Simulation summary

| crystal | system | theory | remark | percolation barrier for permeation through the glass, measured from the free gas [eV] | bottleneck energy of the easiest diffusion path through the glass, relative to the most stable site [eV] | ZPVE contribution to the permeation energy barrier [eV] |
|---|---|---|---|---|---|---|
| densified amorphous SiO$_2$ network | one HF molecule, closest guest–host pair H···O at 1.57 Å, in one cell's bottleneck, bounded by a ring of 10 Si plus 10 O and centred 1.78 Å from the nearest atom of the glass without the guest | r2SCAN+rVV10 | not checked against measurements; the glass is a bond-switching model | 0.55 | 1.03 | 0.09 |